DFT results

PET-OMat-S (machine-learned potential) run on ordered Mg0.5Zn1.5Cd3In3 (#1) finished: shear modulus (Hill average) = 8.06 GPa, Young's modulus (Hill average) = 22.64 GPa, highest zone-centre vibration of the computed cell = 221.4 cm⁻¹, Poisson's ratio (Hill average) = 0.404, longitudinal speed of sound in a polycrystal = 2.670 km/s, transverse speed of sound in a polycrystal = 1.073 km/s
PET-MAD-S 1.6 (machine-learned potential) run on WMoN2 (P3m1) finished: shear modulus (Hill average) = 65.13 GPa, Young's modulus (Hill average) = 179.3 GPa, elastic constant C11 = 311.9 GPa, elastic constant C12 = 124.5 GPa, elastic constant C13 = 258.8 GPa, elastic constant C33 = 544.0 GPa
PBE+D3(BJ) run on lanthanum oxyiodide (LaOI) (#129) finished: shear modulus (Hill average) = 23.46 GPa, Young's modulus (Hill average) = 56.63 GPa, elastic constant C11 = 106.5 GPa, elastic constant C12 = 27.92 GPa, elastic constant C13 = 17.96 GPa, elastic constant C33 = 24.56 GPa
SevenNet-0 (machine-learned potential) run on vacancy-ordered double perovskite rubidium hexachlorostannate finished: shear modulus (Hill average) = 1.36 GPa, Young's modulus (Hill average) = 3.83 GPa, elastic constant C11 = 10.69 GPa, elastic constant C12 = 5.38 GPa, elastic constant C44 = 0.83 GPa, Poisson's ratio (Hill average) = 0.411
PET-OMat-S (machine-learned potential) run on CoPdAs (Pnma) finished: shear modulus (Hill average) = 46.84 GPa, Young's modulus (Hill average) = 128.3 GPa
Stillinger-Weber (force field) run on ordered Cd0.75Hg0.25Te (#215) finished: shear modulus (Hill average) = 18.47 GPa, Young's modulus (Hill average) = 48.40 GPa, energy of mixing from CdTe and HgTe in the F-43m structure = 0.017 meV/atom, Poisson's ratio (Hill average) = 0.310, longitudinal speed of sound in a polycrystal = 3.235 km/s, transverse speed of sound in a polycrystal = 1.697 km/s
GFN1-xTB (tight binding) run on ordered Ga0.75Al0.25As0.5P0.25Sb0.25 (#6) finished: shear modulus (Hill average) = 29.02 GPa, Young's modulus (Hill average) = 75.23 GPa, highest zone-centre vibration of the computed cell = 365.2 cm⁻¹, energy of mixing from Ga3AlAs3Sb and Ga3AlP3Sb in the Pmm2 structure = -7.543 meV/atom
LDA run on ZnSe (P4/nmm) finished: shear modulus (Hill average) = 19.94 GPa, Young's modulus (Hill average) = 48.95 GPa, elastic constant C11 = 98.15 GPa, elastic constant C12 = 15.62 GPa, elastic constant C13 = 18.94 GPa, elastic constant C33 = 24.14 GPa; vs experiment: ZnSe (F-43m): shear modulus = 29.1 GPa, Young's modulus = 67 GPa (polycrystal, standard CVD)
PET-OMat-S (machine-learned potential) run on In3P2As (#8) finished: shear modulus (Hill average) = 28.84 GPa, Young's modulus (Hill average) = 73.33 GPa, Poisson's ratio (Hill average) = 0.271, Vickers hardness (empirical estimate) = 4.355 GPa
r2SCAN run on Y4Bi3Sb (#221) finished: shear modulus (Hill average) = 37.39 GPa, Young's modulus (Hill average) = 92.79 GPa, energy of mixing from YBi and YSb in the Fm-3m structure = 2.960 meV/atom, Poisson's ratio (Hill average) = 0.241, longitudinal speed of sound in a polycrystal = 3.857 km/s, transverse speed of sound in a polycrystal = 2.254 km/s
PET-MAD-S 1.6 (machine-learned potential) run on CdInGaS4 (Ama2) finished: shear modulus (Hill average) = 18.17 GPa, Young's modulus (Hill average) = 46.86 GPa, highest zone-centre vibration of the computed cell = 372.3 cm⁻¹, energy of mixing from CdIn2S4 and CdGa2S4 in the Ama2 structure = -23.54 meV/atom, Poisson's ratio (Hill average) = 0.289, longitudinal speed of sound in a polycrystal = 3.883 km/s
MACE-MPA-0 (machine-learned potential) run on barium zinc oxysulfide (BaZnOS) (#63) finished: shear modulus (Hill average) = 34.79 GPa, Young's modulus (Hill average) = 87.75 GPa
PBEsol run on NaInS2 (#166) finished: shear modulus (Hill average) = 30.83 GPa, Young's modulus (Hill average) = 76.96 GPa, elastic constant C11 = 108.3 GPa, elastic constant C12 = 36.44 GPa, elastic constant C13 = 26.05 GPa, elastic constant C33 = 75.00 GPa
SevenNet-l3i5 (machine-learned potential) run on InGaTeSe (P2/m) finished: shear modulus (Hill average) = 16.98 GPa, Young's modulus (Hill average) = 43.54 GPa, highest zone-centre vibration of the computed cell = 137.5 cm⁻¹, Poisson's ratio (Hill average) = 0.282, longitudinal speed of sound in a polycrystal = 3.053 km/s, transverse speed of sound in a polycrystal = 1.682 km/s
SevenNet-l3i5 (machine-learned potential) run on Ga2Ge2O7 (#15) finished: shear modulus (Hill average) = 48.17 GPa, Young's modulus (Hill average) = 122.9 GPa, Poisson's ratio (Hill average) = 0.276, longitudinal speed of sound in a polycrystal = 5.714 km/s, transverse speed of sound in a polycrystal = 3.178 km/s, elastic Debye temperature = 453.4 K
MACE-MPA-0 (machine-learned potential) run on ordered In0.25Ga0.75Sb0.25P0.75 (#160) finished: shear modulus (Hill average) = 33.27 GPa, Young's modulus (Hill average) = 85.50 GPa, highest zone-centre vibration of the computed cell = 331.4 cm⁻¹, energy of mixing from In4SbP3 and Ga4SbP3 in the P-43m structure = 13.82 meV/atom, Poisson's ratio (Hill average) = 0.285, Vickers hardness (empirical estimate) = 5.024 GPa